Computed values

magnesium oxide (MgO), P_O center, charge -1, atom: O with 6 Mg at 2.04 to 2.19 Å, 3.1 Å from the defect / DFT (r2SCAN) / Bader charge of O (ground state): -1.67 e / change in the Bader charge of O (from the perfect crystal): 0.00 e
amorphous SiO2 with a surface OH density of 4.1 nm⁻², surface O atom (bonded to Si, and to O of the adsorbate; accepting an H bond from O; 2.0 Å below the adsorbate-free surface's top heavy atom) beside adsorbed atomic O, 0.69 nm⁻² coverage / r2SCAN on r2SCAN+rVV10 geometries (remark: one small patch, and a learned potential made the glass; the surface is metastable, as it has a lower form; a bond of the surface opens; less sure, as electrons probably drifted into a level that the hole pulls down) / Bader charge of O (with the core hole, counting its charge): -0.48 e
alpha-alumina [R-3c], Cu_i center, charge state +1 / DFT (r2SCAN) / Bader charge of O (mean over 6 atoms 2.1 Å from the defect's centre): -1.64 e / Bader charge of Al (mean over 2 atoms 2.2 Å from the defect's centre): 2.50 e / Bader charge of Al (mean over 6 atoms 2.8 Å from the defect's centre): 2.52 e / Bader charge of O (one atom 3.3 Å from the defect's centre): -1.68 e
monoclinic HfO2 [P21/c], interstitial Rh, charge -1 / DFT (r2SCAN) / Bader charge of O (one atom 2.8 Å from the defect's centre): -1.30 e / Bader charge of Hf (one atom 2.8 Å from the defect's centre): 2.58 e / Bader charge of O (one atom 2.9 Å from the defect's centre, the lower in value of 2 sorts there): -1.35 e / Bader charge of O (one atom 2.9 Å from the defect's centre, the higher in value of 2 sorts there): -1.29 e / Bader charge of Hf (one atom 2.9 Å from the defect's centre): 2.61 e / Bader charge of O (one atom 3.1 Å from the defect's centre, the lower in value of 2 sorts there): -1.36 e
ordered Hf0.5Zr0.5O2 [Pc], F_O–H_i pair, ferroelectric orthorhombic phase with alternating (001) planes of Hf and Zr, q = 0, at the O site neighboring 2 Zr at 2.04–2.16 Å and 1 Hf at 2.13 Å / DFT (r2SCAN) / Bader charge of O (one atom 4.2 Å from the defect's centre): -1.34 e / Bader charge of O (one atom 4.4 Å from the defect's centre): -1.34 e / Bader charge of Hf (one atom 4.8 Å from the defect's centre): 2.65 e
clean a-InGaZnO4 slab, O atom (bonded to C) of intact adsorbed CO, 0.86 nm⁻² coverage / r2SCAN on r2SCAN+rVV10 geometries (remark: one small patch, and a learned potential made the glass; a bond of the surface opens) / Bader charge of O (ground state): -1.15 e / Bader charge of O (with the core hole, counting its charge): -0.67 e / adsorbate's gain of Bader electrons with the core hole (which overstates the charge transfer): 0.52
baddeleyite (zirconia), Al_Zr–F_i pair, charge state -2, at the O site coordinated by 3 Zr at 2.05–2.16 Å / DFT (r2SCAN) / Bader charge of O (one atom 1.6 Å from the defect's centre): -1.28 e / Bader charge of Zr (one atom 2.0 Å from the defect's centre): 2.66 e / Bader charge of O (one atom 2.0 Å from the defect's centre): -1.47 e / Bader charge of O (one atom 2.1 Å from the defect's centre): -1.42 e / Bader charge of Zr (one atom 2.1 Å from the defect's centre): 2.66 e / Bader charge of O (one atom 2.6 Å from the defect's centre): -1.39 e
zinc oxide (ZnO), Al_Zn–Sn_Zn pair, charge state +1 / DFT (r2SCAN) / Bader charge of O (one atom 1.2 Å from the defect's centre): -1.44 e / Bader charge of O (one atom 2.0 Å from the defect's centre): -1.45 e / Bader charge of O (mean over 2 atoms 2.7 Å from the defect's centre): -1.28 e / Bader charge of Zn (one atom 2.7 Å from the defect's centre): 1.26 e / Bader charge of Zn (mean over 2 atoms 2.9 Å from the defect's centre): 1.27 e / Bader charge of O (mean over 2 atoms 3.0 Å from the defect's centre): -1.44 e
hydroxylated bixbyite In2O3(111) surface with 3.4 bridging OH groups per nm², surface O atom (bonded to H and In, and to Hf of the adsorbate; 0.8 Å above the adsorbate-free surface's top heavy atom) beside the adsorbed product of the step O-H* + HfCl4 → O-HfCl3* + HCl, 0.56 nm⁻² coverage / r2SCAN on r2SCAN+rVV10 geometries (remark: the product may have lower forms) / Bader charge of O (ground state): -1.29 e / Bader charge of O (with the core hole, counting its charge): -0.91 e
CoSi2(111) (bare, Si-Co-Si termination), O atom (bonded to C and Si) of intact adsorbed Si(OEt)4, 0.91 nm⁻² coverage / r2SCAN on r2SCAN+rVV10 geometries / Bader charge of O (ground state): -1.38 e
Mo(110)-(2×1) with 0.5 ML of O in threefold hollow sites, surface O atom (bonded to 3 Mo, and to Mo of the adsorbate; 0.1 Å above the adsorbate-free surface's top heavy atom) beside reacted Mo(C6H6)2 (split into C6H6Mo (on Mo and O) and C6H6 (with no bond to the surface)), 0.89 nm⁻² coverage / r2SCAN on r2SCAN+rVV10 geometries (remark: other products may be lower) / Bader charge of O (ground state): -1.14 e / Bader charge of O (with the core hole, counting its charge): -0.78 e
bare Si(100) in the p(2×2) buckled-dimer reconstruction, O atom (bonded to H and C, and to Si of the surface) of intact adsorbed EtOH, 0.85 nm⁻² coverage / r2SCAN on r2SCAN+rVV10 geometries / Bader charge of O (ground state): -1.29 e / Bader charge of O (with the core hole, counting its charge): -0.94 e / adsorbate's gain of Bader electrons with the core hole (which overstates the charge transfer): 0.26
0.25 ML O(fcc)/Ir(111)-(2×2), surface O atom (bonded to 3 Ir, and to Zr of the adsorbate; 0.1 Å above the adsorbate-free surface's top heavy atom) beside intact adsorbed ZrCl4, 0.98 nm⁻² coverage / r2SCAN on r2SCAN+rVV10 geometries / Bader charge of O (ground state): -0.99 e / Bader charge of O (with the core hole, counting its charge): -0.72 e
beta-Ga2O3 (010) (clean surface), O atom (in C5H7O2; bonded to C, and to Ga of the surface; one of 2 alike) of reacted acetylacetone (enol) (split into C5H7O2 (on Ga) and H (on O)), 0.73 nm⁻² coverage / r2SCAN on r2SCAN+rVV10 geometries (remark: the surface is metastable, as it has a lower form; other products may be lower) / Bader charge of O (ground state): -1.22 e / Bader charge of O (with the core hole, counting its charge): -0.74 e / adsorbate's gain of Bader electrons with the core hole (which overstates the charge transfer): 0.21 / range of the initial-state O 1s shifts over the like atoms (highest less lowest): 0.25 eV